Simulation summary

Calculations on the (111) surface of fluorite-type CoSi2 [Fm-3m] (12.3 Å film) with PBE (remark: doubtful: it includes the strain energy of another functional's geometry) yield a surface energy of 1.49 J/m².

Calculations on InAlO3 [No. 161] with PBEsol yield a static dielectric constant of 13.4.